First-principles data

OH-terminated α-cristobalite SiO₂(101) bearing 4.9 single Si–OH groups per square nanometer, C atom (in C2H6Ga; bonded to 3 H and C) of the adsorbed product of the step O-GaEt2* → O-GaHEt* + CH2=CH2 (earlier: GaEt3 binds at O-H and loses Et as C2H6), θ = 0.61 nm⁻² | r2SCAN+rVV10 (remark: the product may have lower forms) | bond length C-H: 1.09 Å | bond length C-C: 1.53 Å | height above the adsorbate-free surface's top heavy atom: 1.6 Å
monoclinic HfO₂ [P2₁/c], C substituting for O paired with In substituting for Hf, charge 0, spin 1/2, on the O site with 3 Hf at a mean 2.08 Å, about C1 symmetry, nucleus: C with 1 O at 1.45 Å, 1 In at 2.10 Å and 1 Hf at 2.24 Å, part of the defect and with the most spin | DD-PBE0 on HSE06 geometries | isotropic ¹³C hyperfine coupling a: 98.0 MHz | axial ¹³C hyperfine coupling b (A∥ = a + 2b): 67.4 MHz | net spin on the atom (in its Voronoi cell): 0.750 electrons
hexagonal SiC [P6₃mc], wurtzite-type, sheared along [1̄21̄0] on (101̄0) with the remaining stresses relaxed to zero | DFT-r2SCAN | strain energy (at 21% shear strain): 276.4 meV/atom | strain energy (at 24.5% shear strain): 362.0 meV/atom | strain energy (at 28% shear strain): 452.2 meV/atom | strain energy (at 31.5% shear strain): 542.6 meV/atom | strain energy (at 35% shear strain): 630.0 meV/atom
reaction Ir(cod)(Cp)* → Ir(cyclo[CCH2CH2CHCHCH2CH2CH])(Cp)* + H* on Ir(111) precovered with 7.4 O per nm², 1.61 nm² cell, cod: 1,5-cyclooctadiene | rev-vdW-DF2 (remark: the barrier may be too high, as the path starts above the reactants' lowest state) | C-H distance in the transition state (breaking bond): 1.77 Å | magnitude of the transition state's imaginary frequency (rigid slab): 775 cm-1 | net Bader charge on the adsorbate in the transition state: 0.38 e | zero-point correction to the forward barrier: -0.22 eV
a free-standing (-111) film of 3 cation layers cut from monoclinic (P21/c) Hf0.5Zr0.5O2, Hf and Zr in alternate planes, with 4 × (O replaced by 2 F) on each face per 44 Å² cell | r2SCAN+rVV10 (remark: not checked against measurements) | spacing between cation layers 1 and 2 (counted from the face with the higher vacuum level): 3.306 Å | spacing between cation layers 2 and 3 (counted from the face with the higher vacuum level): 3.309 Å
bare (100)-oriented copper surface, ordered monolayer of the phosphonic acid C2H7O3P (R-PO(OH)2 → RPO3H* + ½ H2, R = ethyl), 4.51 molecules per square nanometre, with 2 in the computational cell | BEEF-vdW on rev-vdW-DF2 geometries (remark: this kind of calculation missed its lab check; such changes were mostly too negative) | change in work function on coating: -0.80 eV
gas-phase formation of AlH₃ and BH₂CH₃ from AlH₂(CH₃) and BH₃ via ligand exchange | collision-limit rate theory on r2SCAN-D4//ωB97X-D3(BJ) (remark: not checked against measurements; no saddle was found, and the real rate may be far lower; the pair may be trapped as a complex) | log10 of an upper bound on the rate constant in cm³ molecule⁻¹ s⁻¹ (100 °C, high-pressure limit): -9.2 | log10 of an upper bound on the rate constant in cm³ molecule⁻¹ s⁻¹ (200 °C, high-pressure limit): -9.1 | log10 of an upper bound on the rate constant in cm³ molecule⁻¹ s⁻¹ (300 °C, high-pressure limit): -9.1 | log10 of an upper bound on the rate constant in cm³ molecule⁻¹ s⁻¹ (400 °C, high-pressure limit): -9.1
polar orthorhombic Hf₀.₅Zr₀.₅O₂ (space group Pca2_1) with 6.25% of the cations replaced by Y and 6.25% by Ta, (001)-oriented film at -2% epitaxial strain, biaxial, one Hf₁₄Zr₁₄Y₂Ta₂O₆₄ special quasirandom structure, uniform switching in which polar layers become spacers and vice versa | DFT-PBEsol (remark: the same calculation in r2SCAN+rVV10 missed its lab check; real films switch at far lower fields) | intrinsic coercive field from the path's steepest slope (forward): 13.5 MV/cm | intrinsic coercive field from the path's steepest slope (backward): 13.6 MV/cm
amorphous TiO₂ network, reaction Ti-O + CH3OH → Ti-OCH3 + H-O of one molecule with one Ti-O bond, breaking one 2.08 Å bond, chosen for its low saddle-point energy, between an attacked Ti with 5 O ligands and a leaving O linking 2 Ti at an angle of 143° | r2SCAN+rVV10 (remark: this method missed its lab check on reaction energies; a learned potential made the glass; other bonds change too; the search is unsure in glasses with a metal; the attacked bond doesn't fully break) | free energy of reaction (each gas at 1 bar, 25 °C): 0.44 eV | free energy of reaction (each gas at 1 bar, 400 °C): 1.18 eV | free energy of reaction (each gas at 1 bar, 900 °C): 2.12 eV
trigonal Pd₂Al₃ [P3̄m1], free-standing [21̄1̄0] NW (diameter 0.49 nm), 5 atoms per unit cell, composition Al₃Pd₂, T = 300 K, transport along the wire axis | RPBE on rescaled r2SCAN geometries (remark: not checked against measurements; partly reconstructed from the ideal cut) | ballistic conductance (Fermi level shifted by -0.2 eV): 2.95 G₀ | ballistic conductance (Fermi level shifted by -0.1 eV): 3.00 G₀ | ballistic conductance (Fermi level shifted by +0.1 eV): 2.99 G₀ | ballistic conductance (Fermi level shifted by +0.2 eV): 2.79 G₀
InGaZnO4 [P2/m], W on Ga's site, Ga and Zn ordered in rows, charge +2, spin 1/2, about Cs symmetry, nucleus: Ga with 4 O at 1.87 to 1.92 Å, 3.26 Å from the atom with the most spin | PBEsol on HSE06 geometries (remark: sensitive to the k-mesh; the isotropic part lacks core polarization) | isotropic ⁶⁹Ga hyperfine coupling a: 380 MHz | axial ⁶⁹Ga hyperfine coupling b (A∥ = a + 2b): 4.44 MHz
monoclinic ZrO2 [P21/c], Ga on Zr's site next to Ga on Zr's site, in its lowest form at each charge | DFT-HSE06 (remark: not checked against measurements) | relaxation volume (charge 0): -1.4 Å³ | slope of the formation energy with tensile biaxial strain in the (001) plane (charge 0): 158 meV/% | slope of the formation energy with tensile strain under uniaxial stress along [100] (charge 0): 43 meV/%